First-principles data

montroydite (HgO) (Pnma) was studied in mBEEF, where its median energy of the optical transitions equals 5.640 eV.

orthorhombic Ag₂HgSiS₄ (Pmn2₁) was studied in HSE06, where its median energy of the optical transitions equals 6.799 eV.

monoclinic Sn₄Hg₂SeS₂Te₃ (Pm) was studied in PBE0-1/3, where its median energy of the optical transitions equals 3.639 eV.

Within r²SCANh, cubic LiTiIrSn (F4̄3m) is found to have a median energy of the optical transitions of 4.215 eV.

Within r2SCAN, rhombohedral Sr₄PbO₆ (R3̄c) is found to have a median energy of the optical transitions of 8.140 eV.

monoclinic Ge₂Mg₂S₃Te (Cm) was studied in HSE06+BSE, where its median energy of the optical transitions equals 3.726 eV.

Within evGW@r²SCAN, monoclinic MgBeGe₂P₄ (C2) is found to have a median energy of the optical transitions of 5.332 eV.

Ca3NiMnO6 (R-3c) was studied in r2SCAN (remark: not the ground state), where its median energy of the optical transitions equals 6.902 eV.

trigonal MoSiGe (P3₂12) was studied in HSE03, where its median energy of the optical transitions equals 3.071 eV.

monoclinic ZrMoWO₈ (Cm) was studied in HSEsol, where its median energy of the optical transitions equals 7.940 eV.

Within MS2, rhombohedral Sr₂SnPbH₁₂ (R3̄) is found to have a median energy of the optical transitions of 5.598 eV.

Within HSE06, orthorhombic Sr₂Sc₂Ag₂Te₃Se₃ (Amm2) is found to have a median energy of the optical transitions of 4.888 eV.

Within CAM-B3LYP, monoclinic Na₂Sb₂Se₃S (Pm) is found to have a median energy of the optical transitions of 6.418 eV.

Within HSE06+BSE, tetragonal SiGeO₄ (I4̄) is found to have a median energy of the optical transitions of 10.58 eV.

Within PBEsol, orthorhombic SiN (Pnnm) is found to have a median energy of the optical transitions of 7.364 eV.

Within B3LYP, orthorhombic Cu₄In₄Se₇S (Imm2) is found to have a median energy of the optical transitions of 5.368 eV.